{"compound": "V₄SbS₈", "space_group": "F-43m, #216", "method": "r2SCAN", "net moment [μB per atom]": 0.58}